We ran rVV10 on Rh5Co (P-3m1, No. 164) (+1% biaxial strain in (0001), no Poisson relaxation) (remark: doubtful: the k-mesh, or the interpolation on it, may be too coarse) and found that its magnetocrystalline anisotropy energy (MAE, easy axis positive) is 0.052 meV/atom and its MCA energy density (+ easy axis, − easy plane) is 0.589 MJ/m³.